First-principles data

Crystal, Symmetry, Theory, Mean atomic volume [Å^3/atom]
PaGaTe, "I4/mmm, tetragonal", r2SCAN+rVV10, 24.7
ZnAuPd₂, "I4/mmm, tetragonal", r2SCAN, 15.2